{"formula": "molybdenum monocarbide(0001) surface", "sg": "#187", "case": "WC-type, stepped cut, 16.9 Å slab, 5.82 × 5.82 Å cell with a 60° angle, one face, Mo 1.27 Å deeper than the outermost atom", "xc": "DFT (r2SCAN)", "q_Bader [e]": 1.03, "closest Mo-C contact [Å]": 2.114}
{"formula": "table salt(210) surface", "sg": "#225", "case": "16.3 Å slab cut with a step profile, in-plane cell lengths 5.60 and 12.52 Å, Na lying 1.31 Å inward of the outermost atom", "xc": "DFT (r2SCAN)", "q_Bader [e]": 0.88, "closest Na-Cl contact [Å]": 2.752}
{"formula": "Bi", "sg": "R-3m", "case": "(11-20) surface, A7 structure, 15.9 Å slab, with a stepped cut in a cell of 7.85 × 8.69 Å at 108°, for the outermost Bi atom", "xc": "DFT (r2SCAN)", "remark": "may depend on the slab's thickness", "q_Bader [e]": -0.03, "nearest-neighbour Bi-Bi distance [Å]": 3.023}
{"formula": "TiRu(100) surface", "sg": "#221", "case": "uppermost Ru in a slab model cut with steps, 15.3 Å thick, lateral cell dimensions 3.07 by 6.13 Å", "xc": "DFT (r2SCAN)", "remark": "r2SCAN probably overstates the clean faces' magnetism", "q_Bader [e]": -1.11, "closest Ru-Ti contact [Å]": 2.476}